Simulation summary

r²SCAN+D3(BJ) predicts that Nb3TeSe in Cmcm (remark: doubtful) has a N(E) within ~0.2 eV of EF of 0.461 states/eV per atom.